* (01$\bar{1}$2) InF$_3$ surface, top In atom (originally bonded to 6 F) carrying 2 CF3COO (the surface has 2 F fewer), lateral cell area of 1.17 nm²: r2SCAN+rVV10 (remark: a state may be metastable) Bader partial charge on the indium atom 2.21 e, total Bader charge on the ligands -1.37 e, outward displacement Δz of the indium atom 0.05 Å, minimum In-surface bond length 2.06 Å, number of surface atoms still bonded to the In atom 4
* rhombohedral perovskite LaAlO$_3$, Al-site In: DFT-r2SCAN Bader charge on In for defect charge state q = 0 1.99 e